1. CdCl2-type CoCl2 [R-3m], +1.6% uniaxial strain along [11-20], other dimensions held: r2SCAN+rVV10 maximum site-projected spin moment 2.619 μB; vs expt.: unstrained CoCl2 (rhombohedral, R-3m): ordered moment = 3.1 μB (for Co, neutron diffraction)
2. SnSiO4 [C2221, No. 20], uniaxial strain ε = +1.6% along [100]: SevenNet-l3i5 (machine-learned potential) E_strain 0.228 meV/atom, σ (uniaxial, tension positive) 0.263 GPa
3. Pb2HfTiO6 [Pmm2, No. 25], biaxial ε_∥ = -0.5%, (001) plane: DFT-PBE volume 13.8 Å³ per atom
4. RuCoCu4Al6 [P2/m, No. 10], under 3 GPa pressure: DFT-PBEsol a 4.859 Å, b 4.674 Å, unit cell dimension c 7.003 Å, mass per unit volume 6.019 g/cc, average nearest-neighbour interatomic distance 2.461 Å, shortest Al nearest-neighbour distance 2.353 Å
5. Fe5Si3 [P63/mcm, No. 193], biaxial ε_∥ = +1%, (0001) plane: DFT-PBE a 6.770 Å, unit cell dimension c 4.659 Å, mass per unit volume 6.527 g/cc, average nearest-neighbour interatomic distance 2.332 Å, shortest Fe nearest-neighbour distance 2.329 Å, largest Fe–ligand distance in the first coordination shell 2.877 Å; vs expt.: unstrained Fe5Si3 (D8_8 type, P63/mcm): a = 6.75, c = 4.72 Å; unstrained Fe5Si3 (P63/mcm): density = 6.474 g/cm³ (X-ray)
6. Ga6NP5 [C222]: HSE06@PBE calculated direct band gap 1.501 eV
7. Ba2YPaO6 [Fm-3m], at 2.5 GPa: PET-MAD-S 1.6 (machine-learned potential) volume 16.7 Å³ per atom
8. In2SeS [P-6m2, No. 187]: SevenNet-0+D3(BJ) (machine-learned potential) elastic modulus C44 7.51 GPa, Poisson's ratio (Voigt–Reuss–Hill average) 0.328